compound & space group & system & theory & remark & hole conductivity effective mass (directional harmonic mean) [m_e] \\
\hline
SnHfPb2O6 & #123 & under 5 GPa & r²SCAN & doubtful & 0.524 \\